First-principles data

We ran RPBE-D3(0) on r2SCAN+rVV10 geometries on one Ar atom on free-standing graphene with a V2 defect (remark: r2SCAN+rVV10 missed its lab check on the few such cases measured; bonds of the sheet break open; the top is a crossing of two spin states, not a saddle; the spin crossing may be too high; partly strain, at r2SCAN+rVV10's lattice constant) and found that its energy relative to the free gas (at the transition state for passing through) is 8.00 eV and its barrier to pass through the sheet from its physisorption well is 8.08 eV.
We ran r2SCAN+rVV10 on the system of one Ne atom and an unsupported 1H-MoSe2 monolayer with one vacant Se site in its upper face (remark: r2SCAN+rVV10 missed its lab check on the few such cases measured; new bonds form within the sheet) and found that its energy relative to the free gas (in its well within the opening) is 2.26 eV.
When Ne/V_C-graphene (one Ne atom, single vacancy, free-standing sheet) is calculated with r2SCAN+rVV10 (remark: r2SCAN+rVV10 missed its lab check on the few such cases measured; a lower path may be missing), the energy relative to the free gas (at the transition state for passing through) is 6.70 eV and the barrier to pass through the sheet from its physisorption well is 6.76 eV.
We ran r2SCAN+rVV10 on the system of one He atom and an unsupported 1H-WSe2 monolayer with one vacant Se site in its upper face (remark: r2SCAN+rVV10 missed its lab check on the few such cases measured) and found that its energy relative to the free gas (at the transition state for passing through) is 5.10 eV, its adsorption energy (in its physisorption well on the upper side, negative if bound) is -0.022 eV and its barrier to pass through the sheet from its physisorption well on the upper side is 5.12 eV.
We ran rev-vdW-DF2 on r2SCAN+rVV10 geometries on the system of one He atom and an unsupported 1H-MoTe2 monolayer with one vacant Te site in its upper face (remark: r2SCAN+rVV10 missed its lab check on the few such cases measured; partly strain, at r2SCAN+rVV10's lattice constant) and found that its energy relative to the free gas (at the transition state for passing through) is 3.90 eV and its barrier to pass through the sheet from its physisorption well on the upper side is 3.93 eV.